DFT results

gas-phase dissociative electron attachment e⁻ + B(vinyl) → B + C2H3⁻ by r2SCAN-D4//ωB97X-D3(BJ) (remark: not checked against measurements) → 0 K thermochemical limit for the reaction 3.56 eV
Si2ON2 (Cmc21), Mn on Si's site by DFT-HSE06 (remark: less sure for a partly filled d or f shell; the host's gap may be too narrow; this method missed its lab check) → (+1/0) thermodynamic transition level above the valence band edge 1.02 eV, (+1/0) thermodynamic transition level below the conduction band edge 5.57 eV, (0/-1) thermodynamic transition level above the valence band edge 2.13 eV, (0/-1) thermodynamic transition level below the conduction band edge 4.46 eV, (-1/-2) thermodynamic transition level above the valence band edge 3.81 eV, (-1/-2) thermodynamic transition level below the conduction band edge 2.78 eV
P21/c Hf0.5Zr0.5O2, polar-phase (001) in-plane lattice, ε_∥ = -1%, this phase in its lowest-energy epitaxial orientation, single quasirandom Hf16Zr16O64 supercell by DFT (LDA) (remark: not checked against measurements) → shortest pseudocubic lattice parameter 4.947 angstrom, intermediate pseudocubic lattice parameter 5.146 angstrom, largest of the three pseudocubic cell lengths 5.263 angstrom
bare Ir(111) surface, O atom (bonded to H and C, and to Ir of the surface) of intact adsorbed iPrOH, surface concentration Γ = 0.98 nm⁻² by r2SCAN ΔSCF on r2SCAN+rVV10 geometries (remark: not checked against measurements) → core-level O 1s binding-energy shift (relative to O bonded to H and C in gaseous iPrOH, after adding the adsorbate-free surface's work function) -0.39 eV, initial-state part of the O 1s shift (relative to O bonded to H and C in gaseous iPrOH, after adding the adsorbate-free surface's work function) 2.89 eV, final-state (screening) part of the O 1s shift (relative to O bonded to H and C in gaseous iPrOH, after adding the adsorbate-free surface's work function) -3.28 eV
Hf2Si (dihafnium silicide) (No. 140) by r2SCAN + Boltzmann transport (remark: this method missed its lab check) → ρ_ph along the a axis at 673 K 75.4 μΩ-cm, ρ_ph along the c axis at 673 K 29.4 μΩ-cm, phonon-limited electrical resistivity at 673 K, averaged over directions 49.5 μΩ-cm
TaBe12 (No. 139), r2SCAN-optimized geometry by r2SCAN + Boltzmann transport with a constant mean free path (remark: this method missed its lab check) → ordinary Hall effect (OHE) coefficient in a weak a-axis magnetic field at 295 K (negative for electrons) 2.04 ×10⁻¹⁰ m³/C, initial slope dρ_H/dB of the ordinary Hall resistivity at 295 K for B ∥ c (negative if electron-like) 1.98 ×10⁻¹⁰ m³/C, ordinary Hall coefficient R_0 in the weak-field limit at 295 K, averaged over directions (negative for electron-like carriers) 2.02 ×10⁻¹⁰ m³/C
Al-terminated RuAl(100) with additional Al adatoms on top, cell cross-section 1.07 nm^2 by rev-vdW-DF2 (remark: lies above a mixture of thinner and denser layers in rev-vdW-DF2) → electron work function at a surface coverage of 3.7 nm⁻² 4.21 eV, average net Bader charge on each adsorbate at 3.7 nm^-2 -0.07 e, electron work function at a surface coverage of 5.6 nm⁻² 4.22 eV, average net Bader charge on each adsorbate at 5.6 nm^-2 -0.06 e, electron work function at a surface coverage of 7.4 nm⁻² 4.17 eV, average net Bader charge on each adsorbate at 7.4 nm^-2 -0.03 e
L11 PtCu (R-3m), r2SCAN structure by DFT-PBEsol → average Fermi velocity 8.11 ×10⁵ m/s
a-InGaZnO4 cooled at a rate of 3 × 10¹² K/s, O atom (bonded to 2 In and 1 Zn; to 2 In and 2 Zn without the defect; 2.47 Å from the defect) at an O vacancy (charge +2; the missing O was bonded to 3 In; nearest metals In at 1.9 Å, In at 2.3 Å, In at 2.3 Å, Ga at 3.0 Å and Ga at 3.5 Å) by DFT-r2SCAN (remark: not checked against measurements; a learned potential made the glass; without the cell's charged background, about 0.2 eV higher per unit of positive charge; with the core hole its sign may differ) → initial-state O 1s core-level shift (CLS) from the mean O binding energy in the defect-free film 0.11 eV, change in the atom's initial-state O 1s binding energy on introducing the defect 0.30 eV
TaCl4 on N-terminated ε-TaN(10-11) by r2SCAN+rVV10//rev-vdW-DF2 (remark: the same calculation in rev-vdW-DF2 missed its lab check on binding energies) → ΔG_ads (harmonic approximation, 200 °C, 10 Pa) -3.93 eV, ΔG_ads (harmonic approximation, 300 °C, 10 Pa) -3.64 eV, ΔG_ads (harmonic approximation, 400 °C, 10 Pa) -3.35 eV
fluorinated monoclinic HfO2(-111), with 18.3 F per nm², ligand transfer F* + Zn(C2H5)2 → C2H5* + ZnF(C2H5), which hands C2H5 to a top Hf atom (originally bonded to 5 F and 3 O), 1.31 nm² cell by r2SCAN+rVV10 (remark: the starting site has a lower form; the surface is metastable, as it has a lower form) → ZPE correction to the activation energy from the adsorbed state 0.01 eV, ZPVE correction to the saddle-point energy relative to isolated reactants 0.03 eV, zero-point vibrational energy correction to the adsorption energy before reaction 0.02 eV, zero-point vibrational energy correction to the overall reaction energy, separated reactants to separated products 0.01 eV
gas-phase electron–GeF2I2 collision process yielding the GeFI2⁺ fragment ion, a neutral F atom and 2 free electrons by PBE0-D3(BJ)//ωB97X-D3(BJ) (remark: not checked against measurements) → 0 K thermochemical limit for the reaction 12.87 eV
gaseous Ga(SiCl2F)F2 by ωB97X-D3(BJ) → net dipole moment 2.09 D
amorphous SiO2 surface bearing 4.1 OH groups per nm², reaction C4H12NOSi* + H* → C4H13NOSi at a full inhibitor layer of bis(dimethylamino)dimethylsilane (bound by SiMe2(NMe2)2 + H* → SiC4H12N* + C2H7N; 2.1 per nm²), simulation cell cross-section 1.45 nm² by transition-state theory on ωB97M-V//r2SCAN+rVV10 (remark: r2SCAN+rVV10 missed its lab check on layers' densities and losses; one patch of a glass that a learned potential made; the adsorbed product is no minimum; the slab has a lower form) → Arrhenius activation energy for desorption of the gaseous product at 250 °C 0.60 eV, lg(k_des/s⁻¹) for gaseous product desorption, T = 250 °C 12.1
reaction Ti(N(CH3)2)(NH2)(Cp)* → Ti(N(CH3)2)Cp(NH)* + H* on N/Ti-terminated TiN(100) by harmonic transition-state theory on RPBE//rev-vdW-DF2 → log10(k_f/s⁻¹) at 200 °C 3.6, log10(k_f/s⁻¹) at 300 °C 5.2, log10(k_f/s⁻¹) at 400 °C 6.3, log10 of the reverse rate constant in s⁻¹ at 300 °C, per site at unit coverages 6.2
originally bare (0001) face of alpha-Al2O3 with 5.1 oxygen atoms removed per square nanometer and 2 F put in place of each, reaction O(surface) + F2(g) → 2 F(surface) + 1/2 O2(g), 1.37 nm^2 surface supercell by rev-vdW-DF2//r2SCAN+rVV10 (remark: not checked against measurements) → integral reaction energy at this coverage, averaged from zero coverage -5.43 eV
substitutional N at the Ta site 1.2 Å below the Si-terminated TaSi2(10-12) surface, N shifts off the site during geometry optimization by rev-vdW-DF2 (remark: this method missed its lab check on pure metals) → E_subst for N replacing Ta, with μ(N) = E(NH3, gas) − (3/2)E(H2, gas) and μ(Ta) = E(solid Ta) per atom 3.09 eV, energy of segregation from the corresponding site 4.2 Å deep to this site (negative if favorable) -1.68 eV
otherwise H-covered 4H-SiC(0001), reaction SiH2(g) + CH3* → CH2(SiH3)* (insertion in a surface bond) at a surface Si atom, a neighbouring Si bears H, 0.98 nm² cell by ωB97M-V//r2SCAN+rVV10 (remark: not checked against measurements; a structure isn't fully relaxed) → transition-state energy relative to the separated reactants 0.80 eV
gaseous Ti(OMe)2⁻, doublet, anion of: dimethoxotitanium by ωB97X-D3(BJ) → zero-point energy correction 2.221 eV
atomic O adsorbed on chlorinated rutile TiO2(110), with 2.6 terminal Cl and 2.6 bridging Cl per nm², coverage 0.87 per nm² by r2SCAN+rVV10 (remark: a bond of the surface opens) → substrate deformation energy E_def,sub 5.44 eV, adsorbate-surface interaction energy E_int at the adsorbed geometry -8.46 eV, nonlocal vdW term of the adsorption energy -0.01 eV, ΔZPE_ads 0.09 eV, highest harmonic ν̃ of the adsorbate 716 1/cm
monoclinic (P21/c) ZrO2 with Ge on 12.5% of the cation sites, with the dopants clustered on neighbouring sites, stress-free, Zr28Ge4O64 cell by r2SCAN+rVV10 (remark: the monoclinic phase is strongly distorted) → mean Bader charge on Ge atoms 2.52 e, mean Bader charge on Zr atoms 2.68 e, mean Bader charge on O atoms -1.33 e
wurtzite AlN with Ca on 16.7% of the cation sites and Ti on 16.7% of the cation sites, (0001) film at +2% biaxial strain, one quasi-random Al32Ca8Ti8N48 cell by DFT-r2SCAN (remark: not checked against measurements) → open-circuit longitudinal sound velocity along the c axis 8.52 km s⁻¹
gas-phase electron–ZrCl2(OH)2 collision process yielding the ZrCl(OH)2⁺ fragment ion, a neutral Cl atom and 2 free electrons by CCSD(T)//ωB97X-D3(BJ) (remark: not checked against measurements) → 0 K thermochemical limit for the reaction 11.96 eV
gaseous MoCl5(OH), name: pentachloro(hydroxo)molybdenum by B2GP-PLYP-D3(BJ)//ωB97X-D3(BJ) (remark: not checked against measurements) → IP_vert 10.70 eV, adiabatic ionization potential with rearrangement of the cation 9.43 eV, electron affinity at the fixed neutral geometry 3.98 eV, adiabatic electron affinity E_ea 4.31 eV, vertical electron detachment energy of the anion 4.33 eV